First-principles data

V₄Si₂C(130) (Pbam, No. 55) was studied in r2SCAN, where its work function φ equals 4.24 eV. Zr₃In(0001) (P6₃/mmc, No. 194) was studied in r2SCAN, where its work function φ equals 4.03 eV. Within r2SCAN, Sr₃Pd₂P₃(303̄2) (P6̄2m, No. 189) is found to have a work function φ of 3.54 eV. TaW(010) (Cmmm, No. 65) was studied in r2SCAN+rVV10, where its work function φ equals 4.97 eV. Within r2SCAN, Sc₂Fe₃Al(112̄3) (R3̄m, No. 166) is found to have a work function φ of 3.72 eV. Sc₃SbSe₂(131) (C2/c, No. 15) was studied in r2SCAN, where its work function φ equals 3.38 eV. HfAu(221) (Pm3̄m, No. 221) was studied in PBEsol, where its work function φ equals 3.99 eV. The (021) surface of TbDy2Pd (Pnma) was studied in r2SCAN, where its work function φ equals 3.23 eV. The (10-1) surface of Zr5TaC6 (C2/m) was studied in r2SCAN, where its work function φ equals 3.68 eV. rock salt ScSb(100) (Fm3̄m, No. 225) was studied in r2SCAN, where its work function φ equals 4.28 eV. The (111) surface of Au3Cd (Pm-3m) was studied in r2SCAN, where its work function φ equals 4.83 eV. Within r2SCAN+rVV10, BaCu₄As₂(101̄7) (R3̄m, No. 166) is found to have a work function φ of 3.80 eV. Fe₃Co₄Si(114) (I4/mmm, No. 139) was studied in r2SCAN, where its work function φ equals 4.85 eV. YGa₂(112̄0) (P6/mmm, No. 191) was studied in r2SCAN, where its work function φ equals 4.28 eV. Within r2SCAN, Ru₂Al₃(011̄1) (P3̄m1, No. 164) is found to have a work function φ of 4.52 eV. Mn₃FeGe₂(010) (Amm2, No. 38) was studied in r2SCAN, where its work function φ equals 4.30 eV. Within r2SCAN, LuPtSi(101) (Pnma, No. 62) is found to have a work function φ of 3.30 eV. Within r2SCAN, the (130) surface of ErNiSn4 (Cmmm) (no spin) is found to have a work function φ of 4.39 eV. The (112) surface of FeSn2 (I4/mcm) was studied in r2SCAN, where its work function φ equals 4.22 eV. MnFe₄(100) (Fmmm, No. 69) was studied in r2SCAN, where its work function φ equals 3.74 eV. Within r2SCAN, the (20-21) surface of beta-USi2 (P6/mmm) is found to have a work function φ of 3.98 eV. When USi2 (phase not stated) is measured, the work function is 3 eV (thermionic emission). NaCd₂(101̄2) (P6/mmm, No. 191) was studied in PBEsol, where its work function φ equals 3.18 eV. WAl₅(112̄0) (P6₃22, No. 182) was studied in r2SCAN, where its work function φ equals 4.25 eV. Within r2SCAN, ZrFeCo(211) (Imma, No. 74) is found to have a work function φ of 3.97 eV.